Calculated properties

ordered Cs$_{1.5}$Na$_{0.5}$TcO$_{4}$ (space group C2/m) / r2SCAN / electric field gradient V$_{zz}$ at Na -0.36 ×10²¹ V/m² / Na quadrupolar asymmetry parameter η$_{Q}$ 0.28 / Na quadrupolar coupling magnitude 0.901 MHz / highest Na NQR frequency 0.457 MHz / electric field gradient V$_{zz}$ at Tc -10.9 ×10²¹ V/m² / Tc quadrupolar asymmetry parameter η$_{Q}$ 0.11
BNbW (space group Cmcm) / r2SCAN / shear modulus 182 GPa / E-modulus 453 GPa / negative ratio of transverse to axial strain 0.24 / ρ$_{calc}$ 12.3 g/cm3 / bulk modulus −V(∂P/∂V) 292 GPa / universal anisotropic index 0.03
Co$_{3}$Ga$_{16}$Sm$_{4}$ (space group P4/mmm) / r2SCAN / bare Drude plasma energy 2.74 eV / lowest principal unscreened plasma frequency 1.54 eV / lowest volume plasmon energy E$_{p}$ 14.70 eV / absorptance averaged over the solar spectrum in the opaque limit 41 % / light transmittance τ$_{v}$ of a 10 nm layer 15 % / spectral width of the indefinite-permittivity range 0.00 eV
CrPt$_{5}$ (space group Cmmm) / r2SCAN / bulk modulus B$_{0}$ 245 GPa
CsIr$_{2}$Sb$_{2}$ (space group I4/mmm) / r²SCAN+rVV10 / Sb quadrupolar coupling magnitude 149 MHz / highest Sb NQR frequency 44.7 MHz
HfSi2 (space group Fddd) / r2SCAN / heat of formation -0.48 eV per atom
Ga$_{3}$PdSr$_{3}$ (space group C2/m) / r2SCAN / mean atoms-in-molecules (AIM) charge on Sr 1.30 e / mean atoms-in-molecules (AIM) charge on Pd -1.20 e / mean atoms-in-molecules (AIM) charge on Ga -0.90 e
S$_{3}$TiV (space group R-3) / r2SCAN / in-plane (ab) hole effective mass 0.80 m_e / hole effective mass along the c axis 1.4 m_e